Computed values

gas-phase dissociation GeCl3(OtBu) → GeCl3 + OtBu
functional: r2SCAN-D4//ωB97X-D3(BJ)
remark: not checked against measurements
BDE(0 K): 3.42 eV

4H-SiC [P63mc], interstitial Ni, in the lowest form on its migration path
functional: hybrid DFT (HSE06)
remark: not checked against measurements
lowest eigenvalue of the elastic dipole tensor in charge state 0 (positive for lattice expansion): 12.1 eV
second-largest principal component of the elastic dipole tensor for charge state 0 (positive if the defect expands the lattice): 12.2 eV
highest principal component of the elastic dipole tensor, P_max (charge state 0, positive for expansion of the host): 12.2 eV

HfO2:(Al,Ta) in the polar Pca2₁ phase, on 3.12% and 3.12% of cation sites respectively, at zero stress, one Hf30AlTaO64 SQS realization, spatially uniform switching, roles of polar and spacer layers exchanged
functional: r2SCAN+rVV10
anion switching displacement relative to the cations (mean): 0.546 angstrom
path-averaged dynamical charge of the anion: -1.95 e

alpha-quartz germania, Zr_{Ge} center
functional: DD-RSH-CAM
remark: a charge may not be stable
emission FWHM at 300 K for electron capture in charge state +1: 0.96 eV

decomposition of surface-bound SiICH2CHCH2 to surface-bound CH2CHCH2 and SiI on silicon-terminated NiSi2(111)
functional: RPBE//rev-vdW-DF2
remark: no saddle, as the path falls straight to the products
energy of the highest point on the proposed path relative to the adsorbed reactant: 0.52 eV

stepped Cu(100) with a single Cu adatom and a close-packed step having Ag at every second edge position
functional: transition-state theory on r2SCAN+rVV10
remark: this method missed its lab check on barriers; the adatom is metastable, as it's lower once it enters or rearranges the surface; the added element's arrangement is assumed
single-path hop rate of a step-attached adatom along the step foot at 25 °C: 17000 s⁻¹
single-path hop rate of a step-attached adatom along the step foot at 100 °C: 800000 s⁻¹
single-path hop rate of a step-attached adatom along the step foot at 250 °C: 6.4e+07 s⁻¹
single-path hop rate of a step-attached adatom along the step foot at 400 °C: 7.3e+08 s⁻¹

aqueous cleavage of the Si-O bond of SiF3-OSO2OH (a cluster model of SiO2 in sulfuric acid) by water (helped by H3PO4), 3 additional explicit water molecules, 1 M etchant, associative mechanism
functional: r2SCAN-D4/SMD//B3LYP-D4
remark: this method missed its lab check
ΔG_TS4 relative to the sum of the isolated reactants (Si-O scission, T = 25 °C): -42.7 kJ mol⁻¹
free energy of the product complex with respect to the isolated reactants at 25 °C: -62.6 kJ mol⁻¹

P(OEt)3 adsorbed on α-cristobalite SiO2(101) with 4.9 single silanols per nm², coverage 0.61 per nm², intact
functional: r2SCAN+rVV10
Q_Bader(adsorbate), net: 0.06 e
VL shift upon adsorption: -0.69 eV

gas-phase dissociative ionization e⁻ + EtC≡CEt → CH3CH2CC + C2H5⁺ + 2 e⁻, parent molecule: 3-hexyne
functional: B2GP-PLYP-D3(BJ)//ωB97X-D3(BJ)
remark: this method's mean absolute error is over its lab check's limit
thermochemical reaction threshold ΔE(0 K): 13.43 eV

gas-phase reaction Ru(EtCp)Me(CO)2 + SiH4 → Ru(EtCp)H(CO)2 + SiH3Me
functional: r2SCAN-D4//PBE0-D3(BJ)
remark: not checked against measurements; oxidative addition wasn't searched
enthalpy of activation at 298 K (one step, relative to separated reactants): 197.6 kJ mol⁻¹

tetragonal SrNi2Ge2 [I4/mmm, No. 139], r2SCAN-optimized geometry
functional: DFT (PBEsol)
Fermi velocity averaged over the Fermi surface: 5.48 ×10⁵ m/s

amorphous HfO2 with 6.7 OH per nm², reaction O-H* + Hf(NMe2)4 → O-Hf(NMe2)3* + HNMe2 (Hf(NMe2)4 = tetrakis(dimethylamido)hafnium) at a full inhibitor layer of hexamethyldisilazane (bound by SiMe3(NHSiMe3) + H* → SiC3H9* + SiC3H11N; 2.5 per nm²), 1.19 nm² cell, gas at 10 Pa
functional: transition-state theory on HSE06-D3(BJ)//r2SCAN+rVV10
remark: not checked against measurements; one patch of a glass that a learned potential made; the top may be a constrained point on the way into the layer; with estimated vibrations
Arrhenius activation energy of the reaction from the adsorbed state at 250 °C: 1.52 eV
base-10 logarithm of the unimolecular rate constant from the adsorbed state in s⁻¹ at 250 °C: -4.9
log10 of the reactive uptake coefficient at 250 °C: -16.2

dissociative electron ionisation of an isolated PtCl(CO) molecule into PtCl⁺, neutral CO and 2 outgoing electrons
functional: ωB97M-V//ωB97X-D3(BJ)
remark: not checked against measurements
thermochemical reaction threshold ΔE(0 K): 12.00 eV

polar orthorhombic (Pca2_1) ZrO2, Al on 12.5% of cation sites, Ti on 6.25% of cation sites, compensating O vacancies on 3.12% of O sites, zero stress, one Zr26Al4Ti2O62 special quasirandom structure (SQS)
functional: r2SCAN+rVV10
mean strain-clamped static permittivity, electronic plus ionic: 24.8
εaa(0) at fixed strain, a being the long axis: 20.4
clamped static relative permittivity along b: 26.2
static dielectric constant along the polar c axis at fixed strain: 27.7

step c-[CH2CH2CH2CH2CH2CH2CH2CH2](ad) → c-[CH2CH2CH2CH2CH2CH2CH2CH](ad) + H(ad) on the Si-terminated (011) facet of IrSi (b < a < c)
functional: RPBE//rev-vdW-DF2
remark: the reactant is unbound in this method, so this means little
activation energy from the adsorbed reactant: 1.03 eV

Mo_Ta in a-Ni50Ta50, mean of the per-site values
functional: PBEsol on r2SCAN geometries
remark: not checked against measurements; a learned potential made the glass; only 2 sites gave a value; sites were chosen for an easy hop of the host's atom
binding energy of the solute–V_Ta pair at neighbouring sites (positive = bound): -0.48 eV
Em into a neighbouring V_Ta: 0.26 eV

hydroxylated m-ZrO2(-111) with 4.5 × 10¹⁴ bridging OH/cm², tetrakis(tert-butoxo)hafnium adsorbed, slab cell with a surface area of 1.33 nm²
functional: ωB97M-V//r2SCAN+rVV10
remark: not checked against measurements; includes a rearrangement of the surface
non-dissociative adsorption energy (negative if bound): -2.95 eV

the gas-phase dissociative ionization e⁻ + TeCl4 → TeCl3 + Cl⁺ + 2 e⁻
functional: ωB97M-V//ωB97X-D3(BJ)
remark: not checked against measurements
thermochemical reaction threshold ΔE(0 K): 15.45 eV

the gas-phase ion-pair formation e⁻ + GeCl2(PH3) → GeCl(PH3)⁺ + Cl⁻ + e⁻
functional: B2GP-PLYP-D3(BJ)//ωB97X-D3(BJ)
remark: not checked against measurements
thermochemical reaction threshold ΔE(0 K): 6.94 eV

HfO2:Co (9.38 cat%) in the monoclinic P21/c phase with compensating V_O on 4.69% of sites, zero stress, one Hf29Co3O61 special quasirandom structure (SQS)
functional: hybrid DFT (HSE06)
remark: not checked against measurements
one third of the trace of the optical dielectric tensor: 4.18

gaseous TiCl4(NH3)⁺, doublet, cation of: amminetetrachlorotitanium
functional: ωB97X-D3(BJ)
zero-point vibrational energy (ZPVE): 1.239 eV

aqueous cleavage of the Si-H bond of Si(SiH3)(NH2)(OH)-H (a cluster model of silicon with nitrogen) by F⁻, 3 additional explicit water molecules, 1 M etchant, associative mechanism
functional: LC-ωPBE-D3(BJ)/SMD//B3LYP-D4
remark: this method missed its lab check; the change with temperature is unreliable
log₁₀(k_TST/s⁻¹) per bond (80 °C, [etchant] = 1 M): 0.1

the reaction CCN* → C2* + N* on Ru(0001)
functional: harmonic transition-state theory on r2SCAN+rVV10//rev-vdW-DF2
remark: the same calculation in rev-vdW-DF2 missed its lab check on barriers
log10 k_fwd (s⁻¹) at 200 °C: 1.7
log10 k_fwd (s⁻¹) at 300 °C: 3.5
log10 k_fwd (s⁻¹) at 400 °C: 4.7
log10 of the reverse rate constant in s⁻¹ at 300 °C, per site at unit coverages: -5.7

a shorted capacitor of polar (Pca21) Hf0.5Zr0.5O2 (001) between W-ended WN(0001) electrodes, 8 cation planes thick, ordered alloy, NiAs-type WN strained to fit the film, abrupt single-domain model, polarization counted from cubic fluorite
functional: LDA on r2SCAN+rVV10 geometries
remark: the same calculation in r2SCAN+rVV10 missed its lab check; the electrode is strained by up to 7.2%; includes any change in the interface's bonding
change in electron barrier height on polarisation reversal (pointing away from the electrode minus towards it): 0.06 eV

perovskite-type BaTiO3 in which yttrium replaces 1 of the titanium atoms and fluorine replaces 1 of the oxygen atoms in 8 formula units, minimum-energy configuration among those sampled, fully optimized, P1 symmetry, a ≤ b ≤ c in pseudocubic notation, monodomain, clamped-cell response at 0 K
functional: DFT (PBEsol)
remark: the same calculation in r2SCAN+rVV10 missed its lab check; the cell is polar, so this may be a frozen ferroelectric's response
lowest eigenvalue of ε(0): 30.6
intermediate principal static dielectric constant: 32.0
largest principal static dielectric constant: 40.4

adsorbate-free Mo(110), reacted MoF6 (split into F4Mo (on Mo) and 2 × F (on Mo)), adsorbate coverage of 0.89 per nm²
functional: r2SCAN on r2SCAN+rVV10 geometries
remark: other products may be lower
Φ_(surface+adsorbate): 4.93 eV

bare (110) face of GaAs, surface Ga atom (bonded to 3 As, and to O of the adsorbate; 0.5 Å below the adsorbate-free surface's top heavy atom) beside intact adsorbed EtOH, adsorbate coverage of 0.74 per nm²
functional: HSE06 ΔSCF on r2SCAN+rVV10 geometries
remark: its lab check passed, but had no case like this
Ga 2p3/2 core-level shift with respect to the substrate line: 0.19 eV

bare RuAl(110), C atom (bonded to 2 H, N and C) of intact adsorbed HNEtMe, coverage 1.00 per nm²
functional: PBEsol ΔSCF on r2SCAN+rVV10 geometries
remark: its lab check passed, but had no case like this
binding energy of the C 1s photoemission line (zero at the Fermi level, calibrated using one measured line): 286.15 eV

gaseous CH3CHCF3
functional: ωB97M-V//ωB97X-D3(BJ)
remark: not checked against measurements
adiabatic ionisation energy: 8.75 eV

C49 hafnium disilicide
functional: r2SCAN+SOC + Boltzmann transport
remark: the same calculation in r2SCAN missed its lab check
ρph along the a axis at 295 K: 15.4 uOhm cm
electron-phonon resistivity at 295 K along [010]: 39.8 uOhm cm
c-axis phonon-limited resistivity at 295 K: 12.5 uOhm cm
average electrical resistivity over crystal directions at 295 K, phonon scattering only: 17.6 uOhm cm

amorphous Si3N4 film surface with NH2 and NH site densities of 4.3 and 4.3 nm⁻², respectively, reaction RuO4 → RuO4* (in which the surface's Si-N bond parts) at a full inhibitor layer of acetylacetone (enol) (bound by Hacac + NH2* → C5H7O2* + NH3; 3.4 per nm²), less one molecule per cell,, slab cell with a surface area of 1.16 nm²
functional: r2SCAN+rVV10
remark: not checked against measurements; from a constrained structure, not a true saddle; its edge-sharing tetrahedra may be unusually reactive; one patch of a glass that a learned potential made; other bonds change too; the slab has a lower form
saddle-point energy relative to the isolated reactants: 3.58 eV
transition-state energy relative to the adsorbed state: 4.21 eV
ΔETS = ETS(with inhibitor) − ETS(without inhibitor), best site on each surface: 3.18 eV

the reaction Ir(acac)(CO)2(g) + 6 HCOOH(g) → Ir(s) + 13 CO(g) + 13/2 H2(g) + 3 H2O(g), acac: acetylacetonate
functional: ωB97M(2) with measured sublimation enthalpies
remark: the same calculation in ωB97M-V missed its lab check
enthalpy change of the reaction at 298 K: 8.86 eV